Calculated properties

3C-SiC (F-43m) with Ti on 6.25% of the Si sites (3.0×10²¹ cm⁻³), periodic array of neutral dopants, at the undoped r2SCAN lattice, no spin-orbit coupling
functional: HSE06 on r2SCAN geometries
remark: not checked against measurements
mean energy of the lowest Ti d manifold in the conduction band above the VB edge: 3.30 eV
Ed,min − EV for the lowest Ti d level in the conduction band: 3.22 eV
top of the lowest titanium d level in the conduction band relative to the valence band maximum: 3.36 eV
occupation of the lowest conduction-band Ti d level: 0.0 %
localization on Ti of the lowest Ti d level in the CB: 37 %

AlNi [Pm3̄m], tensile axis ∥ [210], all other σij = 0
functional: DFT (r2SCAN)
strain perpendicular to both the pulling direction and [001] at 15% axial extension: -3.5 %
strain perpendicular to both the pulling direction and [001] at 17.5% axial extension: -4.1 %
strain perpendicular to both the pulling direction and [001] at 20% axial extension: -4.8 %
strain perpendicular to both the pulling direction and [001] at 22.5% axial extension: -5.4 %
strain perpendicular to both the pulling direction and [001] at 25% axial extension: -6.0 %
strain perpendicular to both the pulling direction and [001] at 27.5% axial extension: -6.6 %

O diffusion into the Rh(111) surface, most weakly bound O adatom at a coverage of 14.2 atoms/nm² (8 per cell), the rest remaining adsorbed, from its most stable surface site to its most stable subsurface site within 2.15 Å of the surface
functional: BEEF-vdW on rescaled rev-vdW-DF2 geometries
remark: not checked against measurements; the saddle leads to a state with a displaced host atom
overall energy barrier without zero-point correction: 2.34 eV

a-In–Ga–Zn–O with cation ratio In:Ga:Zn = 5:1:6, O atom (bonded to 3 In and 1 Zn at 2.05 to 2.37 Å), undefected host, quenched structure no. 5
functional: DFT (r2SCAN)
remark: such values missed their lab check; a learned potential made the glass
¹⁷O quadrupole coupling constant (C_Q): 2.18 MHz
EFG asymmetry parameter η: 0.62

Ir [Fm3̄m], (111) cleavage through a layer of substitutional Te on Ir sites, Te areal density 3.91 nm⁻², i.e. 1 per 4 in-plane primitive cells, uncharged cell, interlayer spacing 2.22 Å at the cut
functional: PBEsol on rescaled r2SCAN geometries
remark: not checked against measurements
change in rigid work of separation per Te atom relative to the pure crystal: -2.07 eV
rigid-block cohesive strength estimated at the separation of maximum traction in r2SCAN: 32.8 GPa
relative shift of the maximum traction from the pure-crystal value, estimated at the opening of maximum traction in r2SCAN: -26.7 %

PdSi [Pnma], MnP prototype, b < a < c setting, [100] tensile loading, other stresses relaxed to zero
functional: DFT (r2SCAN)
d(Pd–Pd) (most elongated Pd–Pd bond, tensile strain ε = 0%): 2.882 angstrom
d(Pd–Pd) (most elongated Pd–Pd bond, tensile strain ε = 1%): 2.907 angstrom
d(Pd–Pd) (most elongated Pd–Pd bond, tensile strain ε = 2.5%): 2.946 angstrom
d(Pd–Pd) (most elongated Pd–Pd bond, tensile strain ε = 5%): 3.011 angstrom
d(Pd–Pd) (most elongated Pd–Pd bond, tensile strain ε = 7.5%): 3.076 angstrom
d(Pd–Pd) (most elongated Pd–Pd bond, tensile strain ε = 10%): 3.142 angstrom

Si0.5Ge0.5(100)-(2×1), with one H on each dimer atom, then modified (H replaced by Cl: 4.9 per nm²), recoil ejection of GeCl from the surface, kick along the outward normal to the group GeCl as a whole, which has 2 Ge-Ge and 1 Ge-Si bonds to the surface and whose Ge lies 2.06 Å below the highest atom, 1.22 nm² cell at 0 K, one trajectory after a recoil of 7.038 eV
functional: r2SCAN molecular dynamics
largest force drawing GeCl back toward the surface: 3.86 eV/Å
GeCl displacement along the outward normal at peak force: 1.09 angstrom
polar emission angle of GeCl on clearing the surface: 30 deg
lateral kinetic energy of GeCl as it clears the surface: 0.14 eV
E_kin (rot. + vib.) of the outgoing GeCl as it escapes the surface: 0.13 eV
substrate kinetic energy as GeCl escapes from the surface: 0.81 eV

rhombohedral LaAlO3 [R-3c], Si on Al's site next to a vacancy of Al, charge -2, atom: O with 1 Si at 1.71 Å and 4 La at 2.46 to 2.72 Å, 1.7 Å from the defect
functional: HSE06 ΔSCF on r2SCAN geometries
remark: such values missed their lab check
O 1s core-level shift relative to the perfect crystal: -0.41 eV

Co [Fm-3m], solute Si on the (111) surface, unreconstructed, with the B step (close-packed, with a triangular microfacet), on the vicinal (332) surface with terraces 11.3 Å wide, one Si per 7.3 Å of step, with Si attached to the step as an adatom
functional: DFT (PBEsol)
remark: converged only to about 0.04 eV
change in work function (Φ − Φ_clean): 0.10 eV

Al₃Ni₅ [Cmmm], O–vacancy defect pair (Oᵢ–v_Ni), empty 2a Ni site, cell setting where a < b
functional: r2SCAN + defect scattering theory
remark: not checked against measurements
orientationally averaged specific residual resistivity (dilute limit): 31.9 μΩ cm per at.%
a-axis residual resistivity per atomic percent in the dilute limit: 24.5 μΩ cm per at.%
specific residual resistivity along the b axis (dilute limit): 40.7 μΩ cm per at.%
c-axis residual resistivity per atomic percent in the dilute limit: 30.5 μΩ cm per at.%

W(C2H4)Cl5 adsorbed on W(110)
functional: RPBE//rev-vdW-DF2
remark: the same calculation in rev-vdW-DF2 missed its lab check; some starts fell apart, so it may be short-lived
formation energy relative to W(s), CH₄(g), HCl(g) and H₂(g): 0.07 eV

4H-SiC, Mg–vacancy defect pair (Mg_Si–v_C), 4H polytype, charge -1, Cs symmetry, local vibrational mode: the 2nd highest of 3, mostly of atoms other than the defect's Mg, in a phonon gap
functional: RPBE at r2SCAN's lattice
remark: its lab check passed, but had no case like this
harmonic vibrational frequency: 688 cm⁻¹

wurtzite AlN [P6₃mc], Ge–Si defect pair (Ge_Al–Si_Al), charge +1, spin 1/2, about Cs symmetry, nucleus: Al with 4 N at 1.88 to 1.90 Å, 3.16 Å from the atom with the most spin, mean of 2 alike
functional: hybrid DFT (HSE06)
remark: this charge is never the stable one; the sign means little, as η is near 1
²⁷Al nuclear quadrupole coupling constant (NQCC): -2.26 MHz
EFG asymmetry parameter η: 0.92

Al₃Ni₂ [P3̄m1], O at a vacancy of Ni near Ni on Al's site, replacing one 1a Al atom
functional: DFT (r2SCAN)
remark: it's magnetic in only some functionals
Ω_rel (supercell size: 180 sites): -0.7 Å³
minimum interatomic distance between the defect atom and Al: 1.77 angstrom
Q_Bader(O), defect atom: -1.80 e

a-In–Ga–Zn–O with cation ratio In:Ga:Zn = 3:1:2, O atom (neighbours Ga at 1.99 Å (which has 5 O), Ga at 2.02 Å (5 O), Zn at 2.12 Å (4 O), In at 2.25 Å (6 O)), quenched sample no. 7, free of defects, convolved with a 1 eV broadening function, energies calibrated on the observed peak of ZnO
functional: LAK with a full core hole on r2SCAN geometries
remark: such values missed their lab check; a learned potential made the glass
X-ray absorption onset E_onset at the O K edge (0.25 Mb criterion): 531.95 eV
centroid energy of the O K-edge absorption spectrum between 528 and 548 eV: 538.67 eV
photon energy of the 1st of 3 absorption maxima at the oxygen K edge: 534.7 eV
O K-edge NEXAFS peak energy (2nd peak out of 3): 540.5 eV
photon energy at the 3rd of 3 O K-edge absorption maxima: 546.2 eV

IrSi [Pnma], vacancy-mediated migration of Mg, Si sublattice, paired with V_Si, lattice parameters b < a < c
functional: RPBE on r2SCAN geometries
remark: not checked against measurements; an upper bound; activation energies built on it missed their lab check
diffusion barrier along [010]: 1.22 eV
upper bound on the barrier to 3D long-range migration, Em: 1.89 eV
peak energy of the highest impurity–vacancy exchange step, measured from the most strongly bound impurity–vacancy pair: 0.27 eV

polar orthorhombic ZrO₂, K incorporated on the Zr sublattice, under the most favourable growth conditions for the dopant, Δμ_K = -2.23 eV and Δμ_Zr = -8.99 eV relative to the elemental phases
functional: r2SCAN with HSE06 band edges
remark: not checked against measurements
formation energy (charge +1, Fermi level at VBM): 4.83 eV

a-In–Ga–Zn–O with cation ratio In:Ga:Zn = 2:1:2, Zn atom (bonded to 4 O at 1.95 to 2.05 Å), undefected host, quenched structure no. 7
functional: DFT (r2SCAN)
remark: such values missed their lab check; a learned potential made the glass
⁶⁷Zn quadrupolar coupling constant C_Q: 8.0 MHz
EFG asymmetry parameter η: 0.32

bare cubic TaN(100), distorted, surface Ta atom (bonded to 5 N, and to Cl of the adsorbate; 0.7 Å below the adsorbate-free surface's top heavy atom) beside reacted MoOCl4 (split into Cl4Mo (on N and Ta) and O (on Ta)), coverage 0.65 per nm²
functional: r2SCAN+rVV10
remark: the thin slab distorts; the surface is metastable, as it has a lower form; other products may be lower
minimum bond distance r_min(Ta–N): 2.13 angstrom
longest Ta–N bond: 2.30 angstrom
r(Ta_surf–Cl_ads): 2.45 angstrom

unmodified platinum (111), ordered monolayer of the phosphonic acid C8H19O3P (R-PO(OH)2 → RPO3* + H2, R = octyl), coverage 3.75 molecules nm⁻², 1 per surface cell
functional: rev-vdW-DF2
remark: this kind of calculation missed its lab check; such tilts were far too large
chain tilt angle from the surface normal: 48 deg

CH₂C(O)CHC(CH)O(ads) → CH₂CCHC(CH)O(ads) + O(ads) on RuAl(110) with mixed Al/Ru termination
functional: RPBE//rev-vdW-DF2
remark: not checked against measurements
ΔE of reaction with adsorbates at infinite separation: -0.23 eV

amorphous Ga-Zn-O with Ga:Zn = 5:1, O atom (bonded to 3 Ga at 1.78 to 1.92 Å), undefected host, quenched structure no. 5
functional: DFT (r2SCAN)
remark: such values missed their lab check; a learned potential made the glass
¹⁷O quadrupole coupling constant (C_Q): 4.51 MHz
EFG asymmetry parameter η: 0.33

beta-Ga₂O₃, Cd incorporated on the Ga sublattice, charge +1, spin 1, on the Ga site with 6 O at a mean 2.00 Å, about Cs symmetry, nucleus: Ga with 6 O at 1.93 to 2.04 Å, 2.01 Å from the atom with the most spin, mean of 2 alike
functional: PBEsol on HSE06 geometries
remark: the isotropic part lacks core polarization
Fermi contact term for ⁶⁹Ga: -21.3 MHz
⁶⁹Ga anisotropic hyperfine parameter b (A∥ = a + 2b): 0.20 MHz

metathesis reaction TaHCl₄ + AlH₃ → TaH₂Cl₃ + AlH₂Cl in the gas phase
functional: collision-limit rate theory on ωB97M-V//ωB97X-D3(BJ)
remark: not checked against measurements; no saddle was found, and the real rate may be far lower; one step's saddle wasn't found in DFT; the pair may be trapped as a complex
log10 of an upper limit on the rate constant (cm³ molecule⁻¹ s⁻¹) at 100 °C in the high-pressure limit: -9.4
log10 of an upper limit on the rate constant (cm³ molecule⁻¹ s⁻¹) at 200 °C in the high-pressure limit: -9.3
log10 of an upper limit on the rate constant (cm³ molecule⁻¹ s⁻¹) at 300 °C in the high-pressure limit: -9.3
log10 of an upper limit on the rate constant (cm³ molecule⁻¹ s⁻¹) at 400 °C in the high-pressure limit: -9.2

a-In–Ga–Zn–O with cation ratio In:Ga:Zn = 1:3:2, O atom (neighbours Ga at 1.85 Å (which has 4 O), Ga at 1.90 Å (3 O), In at 2.16 Å (5 O), Zn at 2.40 Å (5 O); 3.81 Å from the defect) at an O vacancy holding one H (charge 0; as H on metal; the missing O was bonded to 2 Ga and 1 Zn; nearest metals Ga at 2.0 Å, Zn at 2.0 Å, Ga at 2.1 Å, Ga at 3.4 Å and Zn at 3.9 Å)
functional: LAK on r2SCAN geometries
remark: not checked against measurements; a learned potential made the glass; this form is never the stable one in HSE06
¹⁷O a_iso: -61.6 MHz
smallest-magnitude principal component of the oxygen-17 hyperfine interaction: -51.7 MHz
¹⁷O hyperfine principal value (intermediate in magnitude): -51.9 MHz
oxygen-17 principal hyperfine parameter A of largest magnitude: -81.2 MHz

gas-phase reaction WO₂Cl₂ + CH₃CH(CH₃)OH → WO₂(CH₃CH(CH₃)O)Cl + HCl
functional: ωB97X-D3(BJ)
entropy of activation at 298 K and 1 bar (singlet pathway, from separated reactants): -179.3 J/(mol K)
ZPE correction to the singlet barrier height measured from the isolated reactants: -10.0 kJ mol⁻¹

ζ-Nb₂O₅, Hf incorporated on the Nb sublattice
functional: hybrid DFT (HSE06)
most positive stable charge state: 1 e
lowest stable charge state: -1 e

the gas-phase protolysis MoI4 + HCOOH → Mo(HCOO)I3 + HI
functional: PW6B95-D3(BJ)//ωB97X-D3(BJ)
remark: the same calculation in ωB97M-V missed its lab check on activation energies
TS enthalpy relative to isolated reactants (triplet surface, T = 298 K): 38.2 kJ mol⁻¹

(101) surface of α-cristobalite SiO₂ with 4.9 Q³ silanols/nm², band of the bend of OH bonded to La and Si (mixed with the bend of OH bonded to Si; Si-O stretch of OH bonded to Si; one mode per cell) at the reacting site before the step La-O-H* + HfCl4 → La-O-HfCl3* + HCl (earlier: LaCp3 binds at O-H and loses Cp as CpH, then H2O replaces the grafted group's Cp with OH, releasing CpH (twice)), simulation cell of 1.6 nm²
functional: rev-vdW-DF2
remark: such values missed their lab check in r2SCAN+rVV10; other bonds also changed, which the equation doesn't show
harmonic frequency: 929 cm⁻¹

vapor-phase exchange reaction [Mo(N(CH₃)₂)4] + AlH₃ → [MoH(N(CH₃)₂)3] + AlH₂(N(CH₃)₂)
functional: PBE0-D3(BJ)//ωB97X-D3(BJ)
remark: not checked against measurements
enthalpy change at 298 K from the separated reactants to the singlet activated complex of step 1 of 2: -17.8 kJ mol⁻¹

bare α-Al2O3(0001), Cl atom (in Cl2Si; bonded to Si, and to Al of the surface; Cl-Si 2.35 Å, Cl-surface Al 2.28 Å) of the adsorbed product of the step SiCl3* → SiCl2* + Cl* (earlier: Si2Cl6 dissociates at its bond to SiCl3; SiCl3 = trichlorosilyl), coverage 0.73 per nm²
functional: PBEsol ΔSCF on r2SCAN+rVV10 geometries
remark: not checked against measurements; the product may have lower forms
Cl 2p3/2 core-electron binding energy shift (ΔCEBE) relative to Cl bound to Si in an isolated Si₂Cl₆ molecule: -1.24 eV

polar Pca2₁ Hf₀.₅Zr₀.₅O₂ with cation-site fractions of 12.5% Sc and 6.25% W, fully relaxed, single Hf₁₃Zr₁₃Sc₄W₂O₆₄ SQS
functional: hybrid DFT (HSE06)
average clamped static dielectric constant: 24.4
static dielectric tensor component ε11 at fixed strain, with 1 along the long axis a: 20.0
κ along b (static, fixed strain): 26.9
εc at fixed strain (static, polar axis): 26.2